First-principles data

Mg4Sb2Te (space group R-3m, rhombohedral) (temperature: 300, bands: hse06, carriers: electrons, doping: 19) was studied in AMSET without the carriers' screening of phonons (r2SCAN's bands fitted to HSE06's, with spin-orbit coupling), where its thermoelectric power from AMSET for 10¹⁹ electrons/cm³ at 300 K equals -216 μV K⁻¹, its n-type PF_max at 300 K calculated with AMSET equals 7.6 μW/(cm K²), its n-type PF_max at 300 K (AMSET, best axis) equals 10.1 μW/(cm K²), its thermoelectric power factor (PF) anisotropy ratio, best/worst axis, with electron doping optimised for the best axis (AMSET, T = 300 K) equals 3.5 and its peak n-type ZT at 300 K with an assumed lattice thermal conductivity equals 0.19.